When the band of the Si-O stretch of OH bonded to Si (mixed with the bend of OH bonded to Si; motion of the slab's own bonds; 9 modes per cell) at the reacting site before the step O-H* + Hf(OiPr)4 → O-Hf(OiPr)3* + iPrOH on hydroxylated (101) face of α-cristobalite SiO2 with 4.9 OH nm⁻² present as single silanols (A_cell = 1.6 nm²) is calculated with rev-vdW-DF2, the d_avg of the bonds involved in the stretching mode is 1.645 Å.